formula & symmetry & functional & result \\
\hline
ZnAu$_4$AgMg$_2$ & P4/mmm, No. 123 & r²SCAN & stiffness matrix element C$_{11}$ 158 GPa; stiffness matrix element C$_{12}$ 61.6 GPa; stiffness matrix element C$_{13}$ 107 GPa; stiffness matrix element C$_{33}$ 120 GPa; stiffness matrix element C$_{44}$ 59.9 GPa; stiffness matrix element C$_{66}$ 8.8 GPa \\
YAu2Zn6 & P4/mmm & r²SCAN & ε$_2$ at 0.5 eV excluding the intraband (Drude) term 69; ε$_2$ at 0.75 eV excluding the intraband (Drude) term 37; ε$_2$ at 1 eV excluding the intraband (Drude) term 37; ε$_2$ at 1.25 eV excluding the intraband (Drude) term 20; ε$_2$ at 1.5 eV excluding the intraband (Drude) term 19; ε$_2$ at 2 eV excluding the intraband (Drude) term 25 \\